- Al2GeTe in I-42d: GGA-PBEsol (remark: doubtful) electron effective mass 0.32 m_0
- La2Ga3C in Imm2: AM05 average DOS within approximately ±0.2 eV of the Fermi level 0.468 states/eV per atom
- SnSi5C6 in P3m1: r2SCAN meta-GGA heat of formation -0.08 eV atom⁻¹
- AlB2N3 in Imm2: TASK calculated bandgap 4.29 eV
- TiZrCGe in P-6m2: r2SCAN meta-GGA average DOS within approximately ±0.2 eV of the Fermi level 0.372 states/eV per atom
- HfZrTiMnAl3 in P3m1: HSE06 hybrid DFT (remark: doubtful) magnetic moment per atom 0.32 Bohr magnetons per atom
- Ti4V2C3 in P31m: SevenNet-l3i5 (machine-learned potential) (remark: doubtful: the cell is unstable against strain in DFT) Hill shear modulus 79.10 GPa, aggregate Young's modulus Y (VRH) 206.1 GPa, elastic constant C11 307.8 GPa, elastic constant C12 104.5 GPa, elastic constant C13 112.8 GPa, elastic constant C33 290.2 GPa
- Ba4CoCuAg2N2 in I4/mmm: GGA-PBEsol atomic volume 23.3 Å³ per atom
- Sr2SeTe in R3m: r2SCAN meta-GGA calculated direct band gap 2.750 eV
- InGa3P2As2 in P-4m2: r2SCAN meta-GGA Hill shear modulus 44.73 GPa, aggregate Young's modulus Y (VRH) 111.9 GPa, elastic constant C11 141.8 GPa, elastic constant C12 26.21 GPa, elastic constant C13 54.01 GPa
- Na3AuI2 in I4/mmm: r2SCAN meta-GGA (remark: without LO-TO splitting) highest phonon wavenumber at q = 0 (without LO–TO splitting) 160 cm-1
- NbMoSi4 in C2/m, at 6 GPa: SevenNet-l3i5 (machine-learned potential) atomic volume 13.9 Å³ per atom
- stannite Cu2HgSnSe4 in I-42m, +3% shear strain between [001] and [110]: r2SCAN meta-GGA energy difference ΔE with respect to the unstrained lattice 2.041 meV atom⁻¹, shear stress component 0.895 GPa
- In2Al3As3P2 in R3m, +0.5% biaxial strain in the (0001) plane: r2SCAN meta-GGA static ε_r 11.2
- CGe3Si6 in Imm2: r2SCAN meta-GGA crystal density 3.505 g/cm3, mean NN distance 2.280 Å, a 3.760 Å, b-axis length 3.760 Å, cell length c 26.70 Å, ⟨d⟩ from the C site to its 4 NNs 2.159 Å
- TaInF6 in Fm-3m: r2SCAN meta-GGA directionally averaged hole effective mass (harmonic mean) 1.207 m_0